Computed values

clean (110) surface of molybdenum, surface Mo atom (bonded to 10 Mo, and to Ni of the adsorbate; level with the adsorbate-free surface's top heavy atom) beside intact adsorbed NiCp2, at a coverage of 0.89/nm² / r²SCAN+rVV10 (remark: partly dissociated, with a bond stretched by over 18%; at best metastable, as a reacted form is lower) / shortest Mo-Mo bond distance: 2.64 Å / longest Mo–Mo bond length: 3.21 Å / substrate–adsorbate bond distance d(Mo–Ni): 2.81 Å